Pentanenitrile adsorbed on bare Mo(110) (1.12 nm² cell) was studied in transition-state theory on optB88-vdW//r2SCAN+rVV10 (remark: not checked against measurements), where its activation energy for molecular desorption from the Arrhenius equation at 250 °C equals 3.34 eV, its log10[k<sub>des</sub>,mol (s⁻¹)] at 150 °C equals -21.0, its log10[k<sub>des</sub>,mol (s⁻¹)] at 250 °C equals -13.4, its log10[k<sub>des</sub>,mol (s⁻¹)] at 350 °C equals -8.2 and its log10[k<sub>des</sub>,mol (s⁻¹)] at 450 °C equals -4.6.
An interstitial N atom in corundum-type Ga<sub>2</sub>O<sub>3</sub> was studied in G0W0 from r2SCAN + r2SCAN relaxation energies (remark: a lower state may be missing; the host's gap may be too narrow; not converged with the cell's size; not checked against measurements), where its transition level ε(0/1-) measured from the VBM equals 3.49 eV.
Within ωB97M-V//ωB97X-D3(BJ), the gas-phase abstraction Pt(MeCp)(CH3)3 + OH → Pt(cyclo[C(CH2)CHCHCHCH])(CH3)3 + H2O is found to have a ratio of the Eckart tunneling-corrected to the uncorrected rate constant for the highest TS at 100 °C of 1.1, a ratio of the Eckart tunneling-corrected to the uncorrected rate constant for the highest TS at 200 °C of 1.1, a ratio of the Eckart tunneling-corrected to the uncorrected rate constant for the highest TS at 300 °C of 1 and a ratio of the Eckart tunneling-corrected to the uncorrected rate constant for the highest TS at 400 °C of 1.
SiFI3 adsorbed on Si-terminated tetragonal WSi2(112) was studied in r2SCAN+rVV10//rev-vdW-DF2 (remark: the same calculation in rev-vdW-DF2 missed its lab check), where its E<sub>ad</sub> (negative = bound) equals -0.77 eV and its energy of formation from HF(g), SiH<sub>4</sub>(g), HI(g) and H<sub>2</sub>(g) equals -4.09 eV.